[r2SCAN-D4/SMD//B3LYP-D4 with 12 explicit outer waters] [MoO2(OH)2(H2O)](aq) + C6H6O3(aq) = [MoO2(C6H5O3)(OH)(H2O)](aq) + H2O, ligand, in any protonation state: maltolate (remark: not checked against measurements, and ωB97M-V/SMD's mean absolute error on binding constants is 1.8 log units): decimal logarithm of the equilibrium constant K at 25 °C = 8.1
[r2SCAN+rVV10] Ca-substituted polar orthorhombic Hf0.5Zr0.5O2 with Ca on 3.12% of cation sites and 1.56% of the O sites vacant to compensate it, (111)-oriented film at +1% epitaxial strain, biaxial, one Zr16Hf15CaO63 special quasirandom structure, uniform switching through the t-phase: VTS per cation = 33.83 Å^3, calculated bandgap (at the transition state) = 4.39 eV
[HSE06] oxygen-vacancy–nitrogen complex near the interface of an amorphous Al2O3 film on amorphous InGa3Zn2O8, 1.1 Å into the a-InGa3Zn2O8 from interface 1 (remark: one site in one model): total spin magnetization in charge state 0 = 1 μ_B, shortest bond length of the N atom, to Ga, charge state 0 = 1.919 Å, q_IAO(N), charge state 0 = -0.60 e, largest atomic Hirshfeld spin population, on N, charge state 0 = 0.78 μ_B
[RPBE//rev-vdW-DF2] reaction ring-C6* → chain-C6* on Al/Co-terminated CoAl(110), chain-C6: a chain of bare carbon atoms, ring-C6: a ring of bare carbon atoms (remark: not checked against measurements): ΔE_rxn (species adsorbed separately) = -1.95 eV
[HSE06] beta-MoSi2, Mg_i (remark: this charge state isn't settled): Mg–Si nearest-neighbour bond length for charge +2 = 2.25 Å, Mg–Si nearest-neighbour bond length for charge +1 = 2.27 Å
[r2SCAN+rVV10] Hf(OMe)4 adsorbed on 4H-SiC(0001), with one OH on each top Si atom, associative (non-dissociative) adsorption at 1.02 nm⁻² (remark: an idealized termination): slab deformation energy = 0.91 eV, adsorbate contribution to the deformation energy = 1.67 eV, interaction energy between the distorted adsorbate and distorted surface = -4.45 eV, non-local dispersion part of the adsorption energy = -0.70 eV
[HSE06 ΔSCF on r2SCAN geometries] wurtzite GaN (P63mc), Mg on Ga's site next to O on N's site, charge 0, atom: O with 3 Ga at 1.99 to 2.00 Å and 1 Mg at 2.05 Å, part of the defect (remark: such values missed their lab check): O 1s XPS chemical shift vs. O on the N site (q = +1) = -0.59 eV
[r2SCAN+rVV10] non-polar orthorhombic (Pbcn) Hf0.5Zr0.5O2 with Lu on 6.25% of the cation sites and compensating vacancies on 1.56% of the O sites, stress-free, one quasi-random Hf15Zr15Lu2O63 cell: V/N_cation = 36.63 Å^3